4H-carborundum, Si antisite on the C site complexed with a substitutional Mg impurity at the Si site (SiC–MgSi), polytype 4H, total charge Q = +3, local symmetry Cs by HSE06 at r²SCAN's lattice → average Si–C bond length over 3 bonds to the defect Si 1.843 Å